Crystal & Functional & Remark & Result \\
\hline
glassy N49Si46B5 (ρ = 2.811 g/cm³) & r²SCAN+rVV10 & a learned potential made the glass & mean Born charge of B 1.76 e; mean Born charge of N -2.68 e; mean Born charge of Si 2.69 e \\
glassy Ge16Sb16Se68 & r²SCAN+rVV10 & a learned potential made the glass & mean Born charge of Ge 2.47 e; mean Born charge of Sb 2.73 e; mean Born charge of Se -1.22 e \\
glassy Sb33Ge7S50Se10 & r²SCAN+rVV10 & a learned potential made the glass & mean Born charge of Ge 2.76 e; mean Born charge of S -2.03 e; mean Born charge of Sb 3.02 e; mean Born charge of Se -1.77 e \\
amorphous Si58B33Ti9 oxide & r²SCAN+rVV10 & a learned potential made the glass & mean Born charge of B 2.30 e; mean Born charge of O -1.64 e; mean Born charge of Si 3.32 e; mean Born charge of Ti 3.61 e \\
glassy 54SiO2–25.5B2O3–20.4Al2O3 (mol%) & r²SCAN+rVV10 & a learned potential made the glass & mean Born charge of Al 2.70 e; mean Born charge of B 2.18 e; mean Born charge of O -1.60 e; mean Born charge of Si 3.15 e \\
amorphous Hf66Si21Al13 oxynitride with 10% N & r²SCAN+rVV10 & a learned potential made the glass & mean Born charge of Al 3.03 e; mean Born charge of Hf 4.80 e; mean Born charge of N -2.81 e; mean Born charge of O -2.28 e; mean Born charge of Si 3.49 e \\
glassy Hf0.76Al0.24O0.752N0.752 & r²SCAN+rVV10 & a learned potential made the glass & mean Born charge of Al 2.90 e; mean Born charge of Hf 4.80 e; mean Born charge of N -3.19 e; mean Born charge of O -2.61 e \\
glassy 83SnO2–17In2O3 (mol%) & r²SCAN+rVV10 & a learned potential made the glass & mean Born charge of In 3.39 e; mean Born charge of O -2.10 e; mean Born charge of Sn 4.12 e \\
glassy 60In2O3–20.8ZnO–19.2GeO2 (mol%) & r²SCAN+rVV10 & a learned potential made the glass & mean Born charge of Ge 3.36 e; mean Born charge of In 3.24 e; mean Born charge of O -2.09 e; mean Born charge of Zn 2.19 e \\
glassy 35.1Ta2O5–25.7BaO–23TiO2–16.2GeO2 (mol%) & r²SCAN+rVV10 & a learned potential made the glass & mean Born charge of Ba 2.89 e; mean Born charge of Ge 3.81 e; mean Born charge of O -2.33 e; mean Born charge of Ta 5.82 e; mean Born charge of Ti 4.91 e \\
glassy Ge20Sb5S48Te27 & r²SCAN+rVV10 & a learned potential made the glass & mean Born charge of Ge 2.70 e; mean Born charge of S -1.48 e; mean Born charge of Sb 2.55 e; mean Born charge of Te 0.15 e \\
glassy SiO0.511N0.992 & r²SCAN+rVV10 & a learned potential made the glass & mean Born charge of N -2.29 e; mean Born charge of O -1.93 e; mean Born charge of Si 3.26 e \\
glassy Ga19Ge14Te67 & r²SCAN+rVV10 & a learned potential made the glass & mean Born charge of Ga 2.33 e; mean Born charge of Ge 2.11 e; mean Born charge of Te -1.12 e \\
glassy 66Al2O3–22La2O3–12Y2O3 (mol%) & r²SCAN+rVV10 & a learned potential made the glass & mean Born charge of Al 2.68 e; mean Born charge of La 3.93 e; mean Born charge of O -2.04 e; mean Born charge of Y 3.63 e \\
glassy Al0.6Si0.4O1.504N0.131 & r²SCAN+rVV10 & a learned potential made the glass & mean Born charge of Al 2.75 e; mean Born charge of N -2.06 e; mean Born charge of O -1.77 e; mean Born charge of Si 3.18 e \\
B$_{18.5}$Si$_{18.5}$O$_{59.9}$N$_{3.2}$ glass & r²SCAN+rVV10 & a learned potential made the glass & mean Born charge of B 2.19 e; mean Born charge of N -1.78 e; mean Born charge of O -1.57 e; mean Born charge of Si 3.23 e \\